First-principles data

Formula, Space group, Functional, Formation energy [eV atom⁻¹]
NiTi2Te4, "P21/m, #11", r2SCAN meta-GGA, -0.6
Zr5Pt2In4, Pnma, r2SCAN meta-GGA, -0.7